Computed values

| Crystal | System | Theory | Remark | Result |
|---|---|---|---|---|
| alpha-aluminium oxide | diffusion of interstitial gold, path: the lowest for long-range travel, charge +1 | r2SCAN | not checked against measurements | diffusion barrier 1.24 eV; migration volume ΔV_m = ∂E_m/∂P -0.1 Å^3; dE_m/dε for in-plane biaxial strain, (001) plane (ε > 0 in tension) -23 meV/%; lowest (signed) strain coefficient of the migration energy among orientations, under uniaxial tension along [100] -86 meV/%; max. dE_m/dε over orientations (uniaxial stress ∥ [100], tensile ε > 0) 110 meV/% |
| O-vacancy defect near the interface of an amorphous La2O3 film on amorphous SiO2 | 4.0 Å from interface 2 in a-La2O3, coordinated by 4 La | HSE06 | one site in one model; this method missed its lab check | isotropic part of the 139La hyperfine tensor at the atom with the largest spin, charge state -2 124.5 MHz |
| one adsorbed Cr atom on an Ni(111) substrate | - | RPBE | the same calculation in r2SCAN+rVV10 missed its lab check on metal adatoms | E_b of the adatom relative to the free atom (negative = bound) -2.359 eV |
| Ga-Zn-O in the amorphous phase (Ga:Zn at. ratio 1:1) | O atom (bonded to 4 Zn; to 3 Zn without the defect; 2.50 Å from the defect) at an O vacancy holding two H (charge 0; as two H on metals; the missing O was bonded to 1 Ga and 2 Zn; nearest metals Ga at 1.8 Å, Zn at 2.0 Å, Zn at 2.1 Å, Zn at 2.8 Å and Zn at 3.7 Å) | r2SCAN | such values missed their lab check; a learned potential made the glass | nuclear quadrupole coupling constant C_Q of ¹⁷O 0.98 MHz; quadrupolar asymmetry 0.66 |
| amorphous In-Ga-Zn oxide (In:Ga:Zn = 3:2:1) | O atom (bonded to 4 In; 3.11 Å from the defect) at an O vacancy holding one H (charge -1; as H on metal; the missing O was bonded to 2 In and 1 Ga; nearest metals Ga at 1.9 Å, In at 2.3 Å, In at 2.3 Å, In at 3.3 Å and In at 3.5 Å) | r2SCAN | such values missed their lab check; a learned potential made the glass; it may ionize in a larger cell; metals trap two of the electrons, and in HSE06 such forms are almost never as stable as charge +1 | nuclear quadrupole coupling constant C_Q of ¹⁷O 2.32 MHz; quadrupolar asymmetry 0.80 |
| anatase TiO2 with 3 Sb for Ti and 1 Li for Ti in 16 formula units | lowest arrangement found, stress-free, space group C2 | r2SCAN+rVV10 | not checked against measurements | maximum O displacement from the ideal position 0.20 Å |
| amorphous In-Ga-Zn-O (In:Ga:Zn = 5:1:6) | Zn atom (neighbours O at 1.95, 2.07 and 2.17 Å; H at 1.65 Å; nearest metal Zn at 2.80 Å; 1.65 Å from the defect) at an O vacancy with one H 2.7 Å away (charge 0; as H on metal; the missing O was bonded to 1 In and 3 Zn; the metals nearest to the vacant site are Zn at 1.9 Å, Zn at 2.0 Å, In at 2.2 Å, Zn at 2.2 Å and Zn at 3.1 Å) | LAK on r2SCAN geometries | a learned potential made the glass; it may ionize in a larger cell; this form is never the stable one in HSE06 | s-projected atomic spin population (PAW sphere) 0.026 electrons; p-projected spin density integrated over the atomic PAW sphere 0.039 electrons; l = 2 spin population in the atom's PAW augmentation sphere 0.006 electrons |
| H-terminated 4H-SiC(000-1) (one H per top C atom) after adsorption of 2.0 HF per nm² | surface unit cell of 0.98 nm² | r2SCAN+rVV10 | a rebuilt layer, which a real surface needn't reach; on the hexagonally stacked one of this polytype's two terraces; this method missed its lab check on level shifts | valence band maximum of the slab's upper half relative to vacuum -5.11 eV; CBM of the slab's upper half vs. vacuum -2.18 eV |
| Ga-Zn-O in the amorphous phase (Ga:Zn at. ratio 1:2) | Ga atom (bonded to 4 O; 3.62 Å from the defect) at interstitial H (charge +1; as a hydroxyl; nearest metals Zn at 2.4 Å, Ga at 2.4 Å, Zn at 2.5 Å, Zn at 2.7 Å and Ga at 2.9 Å) | HSE06 on r2SCAN geometries | such values missed their lab check; a learned potential made the glass; the sign means little, as η is near 1 | ⁷¹Ga C_Q 12.8 MHz |
| CF2O on the (111) surface of platinum | - | rev-vdW-DF2 | this method missed its lab check | binding energy to the surface (negative if bound) -0.20 eV; formation energy relative to H2O(g), CH4(g), HF(g) and H2(g) 2.56 eV |
| Zn:Hf0.5Zr0.5O2 in the antipolar Pbca phase, 3.12 cation% Zn, with compensating V_O on 1.56% of O sites | epitaxially strained to the (001) plane of the polar phase at -2% biaxial strain, in its own lowest-energy orientation, single Zr16Hf15ZnO63 SQS | HSE06 on r2SCAN+rVV10 geometries | not checked against measurements | calculated energy band gap (counting any defect levels) 5.32 eV |
| baddeleyite (zirconium oxide) | lanthanum replacing zirconium, total spin moment of 3 μB in the +2 charge state and 2 μB in the +1 charge state | HISS | the same atoms are lower as another defect | ΔQ (+2/+1) 2.89 amu^½ Å; maximum atomic displacement between charge states +2 and +1 0.17 Å |
| tetragonal P42/nmc ZrO2 containing 12.5 substitutional Ce atoms per 100 cation sites (dopants successively filling adjacent cation sheets normal to the polar phase's [100] direction) | unstrained Zr28Ce4O64 supercell | r2SCAN+rVV10 | - | Z*(Ce), mean 5.37 e; Z*(Zr), mean 5.52 e; Z*(O), mean -2.75 e |
| H-terminated Si(100)-(2×1) with one H per dimer atom | reaction Si-H* + AlCl3 → Si-Cl* + AlHCl2 (ligand's swap with surface hydrogen), 1.18 nm² surface cell | HSE06-D3(BJ)//r2SCAN+rVV10 | its k-points omit Γ, so the gap may be too wide | E_LUMO of the reacted slab vs. vacuum (any gas-phase product removed) -3.61 eV |
| zincite (zinc(II) oxide) | sulfur replacing oxygen next to copper replacing zinc, charge 0, spin 1/2, about Cs symmetry, nucleus: Zn with 3 O at 1.96 Å and 1 S at 2.25 Å, 3.66 Å from the atom with the most spin, mean of 2 alike | r2SCAN on HSE06 geometries | - | quadrupole coupling constant of ⁶⁷Zn 8.23 MHz; Voronoi atomic spin population ρ 0.003 electrons |
| monoclinic HfO2(-111) surface, hydroxylated to 2.3 terminal OH nm⁻² and 2.3 bridging OH nm⁻², with 2.3 H2O nm⁻² | reaction O-H* + ZrCp(NMe2)3 → O-Zr(C5H5)(NMe2)2* + HNMe2 (first ligand exchange), surface cell area 1.31 nm² | ωB97M-V//r2SCAN+rVV10 | not checked against measurements; includes a rearrangement after desorption | E_des of the gaseous product -0.37 eV |